Computed values

Sn$_4$Pd$_2$Sb (R$\bar{3}$m, rhombohedral), V$_\text{Sn}^{0}$ center (4-fold site), 28-atom supercell, elemental reference states by LAK (remark: doubtful: it includes the strain energy of another functional's geometry) -> formation energy -0.16 eV
Ti2Ir6B (Fm-3m), neutral Ir vacancy, 36-atom cell, from the pure elements by PBEsol (remark: doubtful) -> formation energy 2.21 eV
Sc$_4$SbS$_3$ (P6$_3$/mmc, hexagonal), Sc$_\text{Sb}^{0}$ center, 48-atom supercell, elemental reference states by PET-OMAD-S (machine-learned potential) -> formation energy 2.76 eV
Cu$_5$Ni (Amm2, orthorhombic), V$_\text{Cu}^{0}$ center (site 1 of 5), 36-atom host supercell, Ni-rich regime by r2SCAN -> formation energy 1.36 eV